Computed values

According to r²SCAN, hexagonal Y₂HfCu₆ in P6/mmm has an atomic volume of 17 Å³/atom. According to GGA-PBEsol, tetragonal Zr₄MnPd₃ in P4/mmm has a bulk modulus K of 154 GPa. At the GGA-PBEsol level, hexagonal LiS in P6₃/mmc shows a single-crystal elastic constant C33 of 107.9 GPa, a single-crystal elastic constant C44 of 13.97 GPa, a polycrystalline Poisson's ratio ν (Hill average) of 0.267, a polycrystalline longitudinal elastic wave velocity vl of 5.746 km s⁻¹, a transverse wave speed cT in a polycrystalline solid of 3.238 km s⁻¹ and a Debye temperature from elastic constants of 427.1 K. At the B3PW91 level, hexagonal Y₂CuAgO₄ in P6̄m2 shows a theoretical E_gap of 3.8 eV. At the rev-vdW-DF2 level, trigonal Mo₃VS₃Se₅ in P3m1 shows a unit cell dimension a of 3.255 angstrom, a lattice parameter c of 25.15 angstrom, a ρ_calc of 5.970 g/cm^3 and an average nearest-neighbour interatomic distance of 2.474 angstrom. At the GGA-PBEsol level, Zr3VTa6Si8 in P1 shows a N(E) within ~0.4 eV of EF of 0.492 states/eV per atom and an electron spin polarization in an energy window around EF of 7.44 %. At the GGA-PBEsol level, cubic TiRuRhIn in F4̄3m shows a single-crystal elastic constant C44 of 101.3 GPa, a polycrystalline Poisson's ratio ν (Hill average) of 0.304, a polycrystalline longitudinal elastic wave velocity vl of 5.779 km s⁻¹, a transverse wave speed cT in a polycrystalline solid of 3.066 km s⁻¹ and a Debye temperature from elastic constants of 412.5 K. At the rev-vdW-DF2 level, rhombohedral Hf₂Sn₂C₃O in R3̄m (at 15 GPa) shows a N(E) within ~0.2 eV of EF of 0.315 states/eV per atom. According to SevenNet-l3i5 (machine-learned potential), tetragonal Ba₂PtO₂F₂ in I4/mmm has an atomic volume of 18 Å³/atom. At the PBEsol+DMFT level, Hf4Ru5Zn in P4/mmm (at 5 GPa) shows a largest paramagnetic-state d-shell local moment at long times of 0.079 μB, a largest instantaneous d-electron local moment of 1.448 μB and a m*/m_band of 1.096. According to MACE-MPA-0 (machine-learned potential), tetragonal Ni₈Li₃ZnGe₄ in I4/mmm has a single-crystal elastic constant C11 of 107.4 GPa, a single-crystal elastic constant C12 of 117.4 GPa, a single-crystal elastic constant C13 of 75.49 GPa, a single-crystal elastic constant C33 of 121.3 GPa and a single-crystal elastic constant C44 of 62.74 GPa. At the r²SCAN level, tetragonal K₂SeCl₄I₂ in I4/mmm shows an electron effective mass m* of 0.40 m0. According to LDA, trigonal NbVS₂Se₂ in P3̄m1 (remark: doubtful) has a single-crystal elastic constant C44 of 26.32 GPa and a polycrystalline Poisson's ratio ν (Hill average) of 0.200. At the GGA-PBEsol level, orthorhombic Mn₃Cu₂Ag₃ in Immm (on the lattice of Mn3Cu2Zn3) shows a N(E) within ~0.2 eV of EF of 0.743 states/eV per atom, an electron spin polarization in an energy window around EF of -54.19 % and a largest single-site spin moment (m_max) of 3.343 μB. According to GGA-PBEsol, hexagonal BaPb₂ in P6/mmm has an atomic volume of 38 Å³/atom. At the MACE-MPA-0 (machine-learned potential) level, rhombohedral Cr₂CdC in R3m (on the lattice of Cr2AlC) shows an isotropic shear modulus μ (Hill approximation) of 110.5 GPa, a Young's modulus E in the Hill approximation of 296.1 GPa, a single-crystal elastic constant C11 of 441.7 GPa, a single-crystal elastic constant C12 of 213.3 GPa, a single-crystal elastic constant C13 of 253.1 GPa and a single-crystal elastic constant C33 of 463.9 GPa.